CaRh2TlSi (space group I4mm), under 5 GPa pressure; rMS-RPBEl; calculated bandgap energy 0.00 eV
β1-Cu3Al (space group Fm-3m), -1% uniaxial strain along [001]; DFT-HSE06; density of states within about 0.2 eV of the Fermi energy 0.221 states/eV per atom; mean Fermi speed 14.38 10⁵ m/s
MgCdZn2Te4 (space group I-42m); MGGAC; directionally averaged hole effective mass (harmonic mean) 0.365 m_0
MoN (space group P6_3/mmc), under 6 GPa pressure; vdW-DF-C09; density of states within about 0.2 eV of the Fermi energy 0.380 states/eV per atom